Formula  System  Functional  Remark  Total electron-impact ionization cross section at 10 eV [Å²]  Total electron-impact ionization cross section at 12 eV [Å²]  Total electron-impact ionization cross section at 15 eV [Å²]  Total electron-impact ionization cross section at 20 eV [Å²]  Total electron-impact ionization cross section at 30 eV [Å²]  Total electron-impact ionization cross section at 50 eV [Å²]
gaseous AlCl2(SMe)  name: dichloro(methanethiolato)aluminium  binary-encounter-Bethe (BEB) theory on G0W0 levels//ωB97X-D3(BJ)  not checked against measurements  0.0100  0.472  2.51  6.62  12.0  15.8